La2ScAlO6 (space group P4/mmm) by PBEsol -> computed Eg (direct) 2.865 eV
rock-salt zirconium carbide, uniaxially strained by +4.5% along [001], zero transverse strain by PBEsol -> density of states N(E) averaged over approximately EF ± 0.2 eV 0.160 states/eV per atom, mean Fermi velocity ⟨vF⟩ 5.482 10⁵ m/s
hexagonal gallium phosphide, uniaxial strain ∥ [0001]: -2.4% by GFN1-xTB (tight binding) -> strain energy 5.586 meV per atom, uniaxial stress (+ tensile, − compressive) -3.309 GPa
In4AlP5 (space group Imm2), P = 8 GPa by GLLB-SC (remark: doubtful) -> conduction-band effective mass 0.41 m₀